Calculated properties

t-phase HfO2 (P42/nmc) with 12.5% Eu (cation-site basis) and 3.12% compensating O vacancies (O-site basis), cell and ions relaxed to zero stress, single Hf28Eu4O62 SQS cell by HSE06 (remark: not checked against measurements; the tetragonal cell is distorted, and is tetragonal only on average) => min(apc, bpc, cpc) 5.136 Å, length of the middle pseudocubic axis 5.136 Å, largest of the three pseudocubic cell lengths 5.155 Å
Ce-doped polar orthorhombic HfO2 (Pca2₁) with Ce on 6.25% of cation sites, lattice-matched to the polar phase's (001) plane under +2% biaxial strain, own minimum-energy orientation, cation disorder from a single Hf30Ce2O64 SQS by r2SCAN+rVV10 (remark: not checked against measurements) => min(apc, bpc, cpc) 4.986 Å, length of the middle pseudocubic axis 5.147 Å, largest of the three pseudocubic cell lengths 5.357 Å
P21/c-HfO2, epitaxially strained to the (011) plane of the polar phase at -3% biaxial strain, in its own lowest-energy orientation by r2SCAN+rVV10 (remark: not checked against measurements) => min(apc, bpc, cpc) 5.074 Å, length of the middle pseudocubic axis 5.135 Å, largest of the three pseudocubic cell lengths 5.369 Å
antipolar orthorhombic (Pbca) ZrO2 with Sc on 6.25% of the cation sites and compensating vacancies on 1.56% of the O sites, clamped to the polar phase's (111) plane at +2% biaxial strain, in its own lowest orientation, one quasi-random Zr30Sc2O63 cell by r2SCAN (remark: not checked against measurements) => min(apc, bpc, cpc) 5.094 Å, length of the middle pseudocubic axis 5.154 Å, largest of the three pseudocubic cell lengths 5.300 Å
tetragonal ZrO2 (P42/nmc), epitaxially strained to the (001) plane of the polar phase at -1% biaxial strain, in its own lowest-energy orientation by r2SCAN+rVV10 (remark: not checked against measurements) => min(apc, bpc, cpc) 5.010 Å, length of the middle pseudocubic axis 5.099 Å, largest of the three pseudocubic cell lengths 5.218 Å
tetragonal (P42/nmc) ZrO2 with Gd on 6.25% of the cation sites, Sc on 6.25% of the cation sites and compensating vacancies on 3.12% of the O sites, stress-free, one quasi-random Zr28Gd2Sc2O62 cell by LDA (remark: not checked against measurements) => min(apc, bpc, cpc) 5.053 Å, length of the middle pseudocubic axis 5.062 Å, largest of the three pseudocubic cell lengths 5.080 Å
t-phase HfO2 (P42/nmc) with 6.25% Gd (cation-site basis) and 1.56% compensating O vacancies (O-site basis), lattice-matched to the polar phase's (001) plane under +1% biaxial strain, own minimum-energy orientation, cation disorder from a single Hf30Gd2O63 SQS by r2SCAN+rVV10 (remark: not checked against measurements; the tetragonal cell is distorted, and is tetragonal only on average) => min(apc, bpc, cpc) 5.087 Å, length of the middle pseudocubic axis 5.161 Å, largest of the three pseudocubic cell lengths 5.303 Å
non-polar orthorhombic (Pbcn) HfO2 with uncompensated vacancies on 4.69% of the O sites, unstrained Hf32O61 supercell by PBEsol (remark: not checked against measurements) => min(apc, bpc, cpc) 4.937 Å, length of the middle pseudocubic axis 5.161 Å, largest of the three pseudocubic cell lengths 5.639 Å
Al-doped polar orthorhombic ZrO2 (Pca2₁) with Al on 6.25% of cation sites and charge-compensating vacancies on 1.56% of O sites, lattice-matched to the polar phase's (001) plane under -1% biaxial strain, own minimum-energy orientation, cation disorder from a single Zr30Al2O63 SQS by r2SCAN+rVV10 (remark: not checked against measurements) => min(apc, bpc, cpc) 4.993 Å, length of the middle pseudocubic axis 5.100 Å, largest of the three pseudocubic cell lengths 5.204 Å
antipolar orthorhombic (Pbca) Hf0.5Zr0.5O2 with Ca on 3.12% of the cation sites and compensating vacancies on 1.56% of the O sites, clamped to the polar phase's (001) plane at -2% biaxial strain, in its own lowest orientation, one quasi-random Zr16Hf15CaO63 cell by PBEsol (remark: not checked against measurements) => min(apc, bpc, cpc) 4.938 Å, length of the middle pseudocubic axis 5.140 Å, largest of the three pseudocubic cell lengths 5.250 Å
t-phase HfO2 (P42/nmc) with 6.25% Sc (cation-site basis) and 1.56% compensating O vacancies (O-site basis), lattice-matched to the polar phase's (111) plane under 0% biaxial strain, own minimum-energy orientation, cation disorder from a single Hf30Sc2O63 SQS by PBEsol (remark: not checked against measurements; the tetragonal cell is distorted, and is tetragonal only on average) => min(apc, bpc, cpc) 5.066 Å, length of the middle pseudocubic axis 5.113 Å, largest of the three pseudocubic cell lengths 5.131 Å
t-phase Hf0.5Zr0.5O2 (P42/nmc) with 6.25% B (cation-site basis) and 1.56% compensating O vacancies (O-site basis), cell and ions relaxed to zero stress, single Hf15Zr15B2O63 SQS cell by r2SCAN+rVV10 (remark: not checked against measurements; the tetragonal cell is distorted, and is tetragonal only on average) => min(apc, bpc, cpc) 5.076 Å, length of the middle pseudocubic axis 5.077 Å, largest of the three pseudocubic cell lengths 5.158 Å